[LAK on r2SCAN geometries] low-density a-InGaZnO4 (ρ = 5.53 g/cm³), In atom (bonded to 5 O; 3.21 Å from the defect) at an O vacancy holding one H (charge -1; as H on metal; the missing O was bonded to 1 Ga and 2 Zn; nearest metals Zn at 1.2 Å, Zn at 1.8 Å, Ga at 1.9 Å, Zn at 3.3 Å and Ga at 3.8 Å) (remark: such values missed their lab check, which had only other elements; a learned potential made the glass; it may ionize in a larger cell; metals trap two of the electrons, and in HSE06 such forms are almost never as stable as charge +1; the sign means little, as η is near 1): ¹¹⁵In C_Q = 181 MHz
[LAK on r2SCAN geometries] glassy In2O3, In atom (bonded to 5 O; 3.89 Å from the defect) at an O vacancy (charge +2; the missing O was bonded to 4 In; nearest metals In at 2.3 Å, In at 2.5 Å, In at 2.5 Å, In at 2.7 Å and In at 3.7 Å) (remark: such values missed their lab check, which had only other elements; a learned potential made the glass): ¹¹⁵In C_Q = -224 MHz
[LAK on r2SCAN geometries] amorphous InGaZnO_x (In/Ga/Zn molar ratio 3/2/1), In atom (bonded to 5 O; 3.81 Å from the defect) at interstitial H (charge -1; as H on metal; nearest metals Zn at 1.7 Å, In at 1.8 Å, In at 2.6 Å, In at 3.3 Å and Ga at 3.7 Å) (remark: such values missed their lab check, which had only other elements; a learned potential made the glass; usually not the lowest form at this charge): ¹¹⁵In C_Q = 197 MHz
[LAK on r2SCAN geometries] amorphous InGaO_x (In/Ga = 1/1), In atom (bonded to 5 O; 3.95 Å from the defect) at interstitial H (charge -1; as H on metal; nearest metals Ga at 1.5 Å, Ga at 2.6 Å, Ga at 2.9 Å, In at 2.9 Å and Ga at 3.0 Å) (remark: such values missed their lab check, which had only other elements; a learned potential made the glass; usually not the lowest form at this charge; includes a lasting rearrangement of the glass): ¹¹⁵In C_Q = 181 MHz
[DFT-r2SCAN] amorphous In-Ga oxide (In:Ga = 3:1), In atom (neighbours O at 2.07, 2.12, 2.25, 2.25 and 2.35 Å; nearest metal Ga at 3.24 Å; 3.9 Å from the defect) at an O vacancy (charge +2; the missing O was bonded to 2 In and 1 Ga; nearest metals Ga at 2.0 Å, In at 2.5 Å, In at 3.0 Å, In at 3.2 Å and Ga at 3.4 Å) (remark: such values missed their lab check, which had only other elements; a learned potential made the glass; includes a lasting rearrangement of the glass): ¹¹⁵In C_Q = -229 MHz, asymmetry ηQ of the quadrupole coupling tensor = 0.40
[DFT-r2SCAN] amorphous InGaZnO_x (In/Ga/Zn molar ratio 5/1/6), In atom (bonded to 7 O; 3.86 Å from the defect) at interstitial H (charge +1; as a hydroxyl; nearest metals Zn at 2.2 Å, In at 2.5 Å, Zn at 2.5 Å, In at 2.5 Å and In at 2.6 Å) (remark: such values missed their lab check, which had only other elements; a learned potential made the glass): ¹¹⁵In C_Q = 133 MHz, asymmetry ηQ of the quadrupole coupling tensor = 0.78
[DFT-r2SCAN] amorphous InGaZnO_x (In/Ga/Zn molar ratio 4/1/1), In atom (bonded to 6 O at 2.07 to 2.36 Å), defect-free, quenched sample 6 (remark: such values missed their lab check, which had only other elements; a learned potential made the glass; the sign means little, as η is near 1): ¹¹⁵In C_Q = -143 MHz, asymmetry ηQ of the quadrupole coupling tensor = 0.92
[HSE06 on r2SCAN geometries] amorphous InZnO_x (In/Zn = 5/1), In atom (bonded to 5 O at 2.00 to 2.47 Å), defect-free, quenched sample 5 (remark: such values missed their lab check, which had only other elements; a learned potential made the glass): ¹¹⁵In C_Q = 271 MHz
[HSE06 on r2SCAN geometries] amorphous InZnO_x (In/Zn = 2/1), In atom (bonded to 6 O; 3.34 Å from the defect) at an O vacancy holding one H (charge -1; as H on metal; the missing O was bonded to 2 In and 2 Zn; nearest metals Zn at 1.8 Å, In at 1.8 Å, Zn at 2.3 Å, In at 2.3 Å and Zn at 3.3 Å) (remark: such values missed their lab check, which had only other elements; a learned potential made the glass; the structure isn't a minimum in HSE06; it may ionize in a larger cell; metals trap two of the electrons, and in HSE06 such forms are almost never as stable as charge +1): ¹¹⁵In C_Q = -320 MHz
[DFT-r2SCAN] amorphous In-Ga oxide (In:Ga = 2:1), In atom (bonded to 6 O; 3.40 Å from the defect) at an O vacancy holding one H (charge -1; as H on metal; the missing O was bonded to 2 In and 1 Ga; nearest metals In at 1.9 Å, In at 2.0 Å, Ga at 2.8 Å, In at 3.4 Å and In at 3.4 Å) (remark: such values missed their lab check, which had only other elements; a learned potential made the glass; it may ionize in a larger cell; metals trap two of the electrons, and in HSE06 such forms are almost never as stable as charge +1; includes a lasting rearrangement of the glass; the sign means little, as η is near 1): ¹¹⁵In C_Q = -302 MHz, asymmetry ηQ of the quadrupole coupling tensor = 0.98
[HSE06 on r2SCAN geometries] amorphous InZnO_x (In/Zn = 1/2), In atom (bonded to 6 O; 3.78 Å from the defect) at interstitial H (charge -1; as a hydroxyl; nearest metals In at 2.4 Å, Zn at 2.5 Å, Zn at 2.5 Å, In at 2.6 Å and Zn at 3.4 Å) (remark: such values missed their lab check, which had only other elements; a learned potential made the glass; it may ionize in a larger cell; metals trap two of the electrons, and in HSE06 such forms are almost never as stable as charge +1): ¹¹⁵In C_Q = 174 MHz
[HSE06 on r2SCAN geometries] amorphous In-Ga-Zn oxide (In:Ga:Zn = 2:3:1), In atom (bonded to 6 O at 2.10 to 2.59 Å), defect-free, quenched sample 3 (remark: such values missed their lab check, which had only other elements; a learned potential made the glass): ¹¹⁵In C_Q = -207 MHz
[LAK on r2SCAN geometries] amorphous InGaO_x (In/Ga = 1/2), In atom (bonded to 6 O; 3.93 Å from the defect) at an O vacancy (charge 0; the missing O was bonded to 3 Ga; nearest metals Ga at 1.5 Å, In at 2.2 Å, Ga at 2.8 Å, Ga at 2.9 Å and Ga at 3.4 Å) (remark: such values missed their lab check, which had only other elements; a learned potential made the glass; the sign means little, as η is near 1): ¹¹⁵In C_Q = -139 MHz
[DFT-r2SCAN] amorphous In-Ga-Zn oxide (In:Ga:Zn = 10:1:1), In atom (neighbours O at 2.11, 2.17, 2.21 and 2.43 Å; H at 1.74 Å; nearest metal Ga at 3.09 Å; 1.74 Å from the defect) at an O vacancy with one H 2.5 Å away (charge -1; as H on metal; the missing O was bonded to 3 In and 1 Ga; the metals nearest to the vacant site are Ga at 1.6 Å, In at 2.1 Å, In at 2.2 Å, In at 2.4 Å and In at 3.6 Å) (remark: such values missed their lab check, which had only other elements; a learned potential made the glass; the structure isn't a minimum in HSE06; metals trap two of the electrons, and in HSE06 such forms are almost never as stable as charge +1): ¹¹⁵In C_Q = -389 MHz, asymmetry ηQ of the quadrupole coupling tensor = 0.84
[DFT-r2SCAN] amorphous InGaZnO_x (In/Ga/Zn molar ratio 2/1/3), In atom (bonded to 6 O at 2.05 to 2.48 Å), defect-free, quenched sample 7 (remark: such values missed their lab check, which had only other elements; a learned potential made the glass): ¹¹⁵In C_Q = -352 MHz, asymmetry ηQ of the quadrupole coupling tensor = 0.36
[DFT-r2SCAN] amorphous InGaZnO_x (In/Ga/Zn molar ratio 3/1/1), In atom (with a share of the trapped electrons; neighbours O at 2.10, 2.16, 2.21, 2.32 and 2.43 Å; nearest metal In at 2.93 Å; 2.58 Å from the defect) at interstitial H (charge -1; as a hydroxyl; nearest metals Ga at 2.5 Å, In at 2.6 Å, In at 2.6 Å, Ga at 2.6 Å and In at 3.1 Å) (remark: such values missed their lab check, which had only other elements; a learned potential made the glass; metals trap two of the electrons, and in HSE06 such forms are almost never as stable as charge +1): ¹¹⁵In C_Q = 247 MHz, asymmetry ηQ of the quadrupole coupling tensor = 0.51
[LAK on r2SCAN geometries] amorphous InZnO_x (In/Zn = 1/1), In atom (bonded to 4 O; 2.68 Å from the defect) at an O vacancy holding two H (charge 0; as two H on metals; the missing O was bonded to 3 In and 1 Zn; nearest metals Zn at 1.9 Å, In at 2.1 Å, In at 2.2 Å, In at 2.8 Å and In at 3.0 Å) (remark: such values missed their lab check, which had only other elements; a learned potential made the glass): ¹¹⁵In C_Q = 211 MHz
[HSE06 on r2SCAN geometries] amorphous InZnO_x (In/Zn = 1/5), In atom (bonded to 4 O; to 5 O without the defect; 2.40 Å from the defect) at an O vacancy holding one H (charge +1; as H on metal; the missing O was bonded to 2 In and 2 Zn; nearest metals Zn at 1.9 Å, In at 2.2 Å, In at 2.4 Å, Zn at 2.7 Å and Zn at 3.6 Å) (remark: such values missed their lab check, which had only other elements; a learned potential made the glass): ¹¹⁵In C_Q = -269 MHz